First-principles data

## dissociation of adsorbed CHNH2 to adsorbed NH2 and CH on Si-terminated HfSi(210) (lattice constants b < c < a)
optB88-vdW//rev-vdW-DF2 results
remark: the same calculation in rev-vdW-DF2 missed its lab check
transition-state energy relative to the adsorbed reactant: 0.83 eV

## neutral loss of PH3 on electron ionization of gaseous BCl2(PH3) (products: BCl2⁺ + PH3 + 2 e⁻)
CCSD(T)//ωB97X-D3(BJ) results
remark: not checked against measurements
thermodynamic energy threshold E_thr at 0 K: 8.14 eV

## Mo_3 cluster on the clean Ti-terminated TiN(111) surface, lowest-energy structure found, unreacted with the surface
DFT-PBEsol results
remark: the same calculation in r2SCAN+rVV10 missed its lab check; includes a change of the slab's own moment; the slab's magnetism may be an artefact
energy per atom relative to the bulk metal: 1.22 eV
E_bind per atom, free-atom reference (positive = stable): 5.90 eV

## 4H-SiC, (Mg_Si + V_C) complex, 4H polytype, charge -1, spin 1/2, on the hexagonal site of C and the quasi-cubic site of Si, about Cs symmetry, nucleus: Si with 3 C at 1.88 Å, with the most spin
DD-PBE0 on HSE06 geometries results
spin-up minus spin-down electron count in the atom's Voronoi cell: 0.376 electrons

## F-terminated m-HfO2(-111) (18.3 F nm⁻²), ligand transfer F* + Sn(acac)2 → acac* + SnF(acac), which hands acac to a top Hf atom (originally bonded to 5 F and 3 O), 1.31 nm^2 surface supercell
r2SCAN+rVV10 results
remark: crowded by its periodic images; the starting site has a lower form; the surface is metastable, as it has a lower form
zero-point energy correction to the activation barrier, relative to the adsorbed state: 0.00 eV
zero-point vibrational energy correction to the TS energy, with separated reactants as the zero of energy: -0.01 eV

## ordered Hf0.5Zr0.5O2 (space group Pc), (F_O + N_O) complex, alloy with ordered site occupancies, energetically preferred defect structure taken separately for each charge
hybrid DFT (HSE06) results
remark: not checked against measurements
relaxation volume of the defect with charge 0: 2.2 Å^3
dE_f/dε for biaxial strain in the (001) plane, tension positive, q = 0: -25 meV/%
slope of defect formation energy vs. axial tensile strain, uniaxial stress in the [100] direction, q = 0: 1 meV/%

## Ga in place of one Al atom in the top plane of the Al/Rh-terminated RhAl(110) surface
rev-vdW-DF2 results
z(Ga) − z(top atoms of clean surface): 0.14 angstrom
Ga offset from the lattice site: 0.14 angstrom
closest gallium–rhodium contact distance: 2.60 angstrom
closest gallium–aluminum contact distance: 2.99 angstrom
AIM atomic charge q_Ga: 0.37 e
largest atomic displacement in the host lattice: 0.02 angstrom

## an adlayer of NO on Si-terminated TaSi2(10-12), 1.53 nm² cell
optB88-vdW//rev-vdW-DF2 results
remark: not checked against measurements; the surface itself rearranges; at best metastable in rev-vdW-DF2; the program warned about an electronic state
average chemisorption or physisorption energy per adsorbate at 9.8 per nm², negative if bound: -2.14 eV